compound	symmetry	case	method	remark	HSE06 lattice thermal conductivity κ_lat at 300 K, averaged over x, y and z [W/m-K]	lattice thermal conductivity along the least conductive direction at 300 K (BTE, HSE06) [W/m-K]	κ_L,max/κ_L,min at 300 K (HSE06, BTE)
monoclinic Mg4CrS5	Cc	temperature: 300	Boltzmann equation in the hybrid HSE06	without scattering by spins	5.68	5.00	1.32